Calculated properties

Hg5O (space group R-3m) by r2SCAN+rVV10 => ρ_calc 12.98 g/cm3, signed distance to the hull of all other phases (positive above) 86 meV/atom, cohesive energy 1.16 eV per atom, density of states at the Fermi level 0.29 per eV per atom